First-principles data

* Cu$_{9}$Ag (space group Pmmm, no. 47), (015) surface: r2SCAN surface energy 1.47 J/m^2
* Hf$_{5}$Hg$_{3}$ (space group I4/mcm, no. 140), (110) surface: r2SCAN surface energy 1.62 J/m^2
* Ca$_{10}$Pb$_{3}$Bi$_{3}$ (space group P-62m, no. 189), (30-34) surface: r2SCAN+rVV10 surface energy 0.77 J/m^2
* titanium diphosphide (space group Pnma, no. 62), (011) surface: r2SCAN surface energy 1.20 J/m^2
* Y3Zr5N8 (space group R-3m), (01-12) surface: r2SCAN surface energy 1.40 J/m^2
* YCuIn (space group P-62m, no. 189), (10-11) surface: r2SCAN surface energy 1.31 J/m^2
* pyrochlore Pt$_{2}$In$_{2}$O$_{7}$, (110) surface: r2SCAN surface energy 2.28 J/m^2
* AsTeSe$_{4}$ (space group C2/m, no. 12), (001) surface: r2SCAN+D3 surface energy 0.25 J/m^2